formula & space group & system & method & result \\
\hline
Sn$_3$ZnO$_4$ & - & sheet, strained +3% along both in-plane axes & PBEsol & harmonic average of the effective mass of holes over crystal directions 3.425 mₑ; E$_{strained}$ − E$_{unstrained}$ 14.43 meV atom⁻¹; average in-plane stress (tensile positive) 2.117 N/m \\
Mg6S4SeTe & P3m1 & - & r2SCAN & harmonic average of the effective mass of holes over crystal directions 0.489 mₑ \\